Computed values

formula  symmetry  system  method  volume [Å³/atom]
In₃Al₂P₄Sb  R3m  +1.5% biaxial strain parallel to (0001)  r2SCAN+rVV10  25.5
KSnO₃  P4mm  -  HSE06  16.8
MgZnSi₂Sb₂P₂  C2  -  r2SCAN  24.0
Zr₂VCN  C2  -  MACE-MPA-0 (machine-learned potential)  13.2
Al4NAs2P  I-4  -  r2SCAN  18.3
NaPbH  P2₁/m  -  r2SCAN  22.8
Mg6S2Te3Se  Cm  -  PET-MAD-S 1.6 (machine-learned potential)  28.5
Cs₂HfCl₄Br₂  C2/m  +2% biaxial strain parallel to (100)  r2SCAN  34.0